Task: estimate the HSE06 ΔSCF on r2SCAN+rVV10 geometries result for a C atom (in C11H24HfN3; bonded to 3 H and N; one of 6 alike) of reacted HfCp(NMe2)3 (split into C9H17HfN2 (on O) and C2H7N (with H from the slab, with no bond to the surface)) on amorphous HfO2 surface at a coverage of 6.7 OH per nm² (at a coverage of 0.84/nm²) (remark: its lab check passed, but had no case like this; one small patch, and a learned potential made the glass; other products may be lower).
Answer: core-level C 1s binding energy (from the vacuum level of the adsorbate-free surface, calibrated to one measured line) 289.38 eV

Q: What does RPBE ΔSCF on r2SCAN+rVV10 geometries give for a C atom (bonded to 2 H, C and Pd; one of 2 alike) of gaseous (allyl)(cyclopentadienyl)palladium (PdCp(allyl)) (isolated molecule) (remark: its lab check passed, but lacked some of these elements)?
A: The core-level C 1s binding energy (from the vacuum level, calibrated to one measured line) is 289.89 eV and the core-level C 1s binding-energy shift (relative to C bonded to 4 H in gaseous CH4) is -0.95 eV.

Q: What does r2SCAN ΔSCF on r2SCAN+rVV10 geometries give for a C atom (in CH3; bonded to 3 H, and to 2 Ru of the surface) of reacted SiMe3(NHSiMe3) (split into C5H16NSi2 (on Ru) and CH3 (on Ru)) on bare RuAl(110) (coverage 1.00 per nm²) (remark: its lab check passed, but had no case like this; other products may be lower)?
A: The core-level C 1s binding energy (from the Fermi level, calibrated to one measured line) is 283.86 eV.

Task: estimate the PBEsol ΔSCF on r2SCAN+rVV10 geometries result for a C atom (bonded to 3 H and N; one of 2 alike) of intact adsorbed SiMe3(NMe2) on bare Si(100), with buckled dimers (p(2×2)) (coverage 0.85 per nm²) (remark: its lab check passed, but had no case like this).
Answer: core-level C 1s binding energy (from the vacuum level of the adsorbate-free surface, calibrated to one measured line) 291.01 eV

Q: What does PBEsol ΔSCF on r2SCAN+rVV10 geometries give for a C atom (in C4H13N2OZr; bonded to 3 H and N; one of 4 alike) of the adsorbed product of the step O-Zr(NMe2)3* + H2O → O-Zr(NMe2)2(OH)* + HNMe2 (earlier: Zr(NMe2)4 binds at O-H and loses NMe2 as HNMe2) on ZrO2(-111) (monoclinic, hydroxylated, bridging OH at 4.5 nm⁻²) (at a coverage of 0.75/nm²) (remark: its lab check passed, but had no case like this; the product may have lower forms)?
A: The core-level C 1s binding energy (from the vacuum level of the adsorbate-free surface, calibrated to one measured line) is 290.03 eV.

Q: What does PBEsol ΔSCF on r2SCAN+rVV10 geometries give for a C atom (bonded to H and 2 C; one of 4 alike) of intact adsorbed benzotriazole on O-covered Mo(110) (0.50 ML, threefold sites, 2×1) (at a coverage of 0.89/nm²) (remark: its lab check passed, but had no case like this)?
A: The core-level C 1s binding energy (from the Fermi level, calibrated to one measured line) is 284.31 eV.

Task: estimate the PBEsol ΔSCF on r2SCAN+rVV10 geometries result for a C atom (bonded to 2 H, C and In; one of 3 alike) of intact adsorbed InEt3 on hydroxylated α-Al2O3(0001) (15.3 bridging OH/nm²) (at a coverage of 0.73/nm²) (remark: its lab check passed, but had no case like this).
Answer: core-level C 1s binding energy (from the vacuum level of the adsorbate-free surface, calibrated to one measured line) 288.04 eV

Q: What does r2SCAN ΔSCF on r2SCAN+rVV10 geometries give for a C atom (bonded to 3 F and C) of intact adsorbed CF3COOH on clean TiN(100) surface (at a coverage of 0.86/nm²) (remark: its lab check passed, but had no case like this; at best metastable, as a reacted form is lower)?
A: The core-level C 1s binding energy (from the Fermi level, calibrated to one measured line) is 292.79 eV.